With DFT (PBEsol), we obtain for TaNbC2 in P-6m2 a Debye temperature from elastic wave velocities of 502.2 K.

With DFT (PBEsol), we obtain for GaBAs2 in P-4m2 a Debye temperature from elastic wave velocities of 446.3 K.

With DFT (PBEsol), we obtain for D022 tantalum trialuminide a Debye temperature from elastic wave velocities of 520.9 K.

Calculations on MgGeN2 in R3m (-1.5% biaxial strain in the (0001) plane) with DFT (PBEsol) yield a Debye temperature from elastic wave velocities of 585.5 K.